## gaseous AsH2(tBu), name: (tert-butyl)arsine
ωB97X-D3(BJ) results
center–ligand internuclear distance R(As–H): 1.522 Å
center–ligand internuclear distance R(As–C): 1.983 Å
angle subtended at As by C and H: 96 degrees
angle H-As-H: 93 degrees

## amorphous oxide with a metal composition of In:Ga:Zn = 3:1:2, In atom (bonded to 6 O; 3.16 Å from the defect) at interstitial H (charge -1; as H on metal; nearest metals In at 1.8 Å, In at 2.1 Å, Zn at 2.6 Å, Ga at 3.1 Å and In at 3.2 Å)
LAK on r2SCAN geometries results
remark: such values missed their lab check, which had only other elements; a learned potential made the glass; usually not the lowest form at this charge
indium-115 quadrupolar coupling C_Q: 132 MHz